DFT results

According to rMS-RPBEl, AlBiPAs (No. 115) (using the TlAlPAs cell parameters) has an electronic DOS in a window of about ±0.2 eV centered on the Fermi energy of 0.179 states/eV per atom.
At the DFT-LDA level, ordered TiS0.5Se1.5 (No. 6) (under uniaxial strain of +3% in the [100] direction, other dimensions fixed) shows an electronic DOS in a window of about ±0.2 eV centered on the Fermi energy of 0.266 states/eV per atom.
According to r2SCAN+SOC, ZnSrBa (No. 123) (using the BaCaZn cell parameters) has an electronic DOS in a window of about ±0.2 eV centered on the Fermi energy of 0.862 states/eV per atom.
According to r²SCAN, SnHf2Mg (No. 123) has an electronic DOS in a window of about ±0.2 eV centered on the Fermi energy of 0.700 states/eV per atom, an average v_F of 4.846 10⁵ m/s, a Drude plasma energy ħω_p averaged over directions of 5.067 eV, an in-plane Drude plasma frequency of 5.414 eV, a ħω_p,c of 4.288 eV and a product of resistivity and electron mean free path, averaged over directions of 11.11 10⁻¹⁶ Ω m².
According to r²SCAN, SnCd3 (No. 221) (remark: doubtful) has an electronic DOS in a window of about ±0.2 eV centered on the Fermi energy of 0.435 states/eV per atom and an average v_F of 12.13 10⁵ m/s.
At the WC level, SnAgLu (No. 186) shows an electronic DOS in a window of about ±0.2 eV centered on the Fermi energy of 0.164 states/eV per atom.
At the MS-PBEl level, L12 HfPt3 (Pm-3m) shows an electronic DOS in a window of about ±0.2 eV centered on the Fermi energy of 0.057 states/eV per atom.
At the LDA (VWN) level, HfTiPtSe6 (P3m1) shows an electronic DOS in a window of about ±0.2 eV centered on the Fermi energy of 0.221 states/eV per atom.
At the AM05+SOC level, BaIrF6 (R-3m) (+0.75% biaxial strain in the (11-20) plane) (remark: doubtful: the run may have ended in a false, metastable or unconverged electronic or spin state) shows an electronic DOS in a window of about ±0.2 eV centered on the Fermi energy of 0.703 states/eV per atom and a maximum local spin moment of 0.006 μB.
According to r²SCAN, SrNiP (P-6m2) (on the lattice of SrPtP) has an electronic DOS in a window of about ±0.2 eV centered on the Fermi energy of 0.711 states/eV per atom, an average v_F of 3.863 10⁵ m/s and a spin polarisation of the electronic states near the Fermi level of -31.49 %.
According to r²SCAN, VFeCoAl (F-43m) has an electronic DOS in a window of about ±0.2 eV centered on the Fermi energy of 0.529 states/eV per atom, an average v_F of 2.134 10⁵ m/s, a spin polarisation of the electronic states near the Fermi level of 92.93 % and a maximum local spin moment of 0.827 μB.
According to BEEF-vdW, IrCrTa2 (No. 123) has an electronic DOS in a window of about ±0.2 eV centered on the Fermi energy of 0.715 states/eV per atom and an average v_F of 3.730 10⁵ m/s.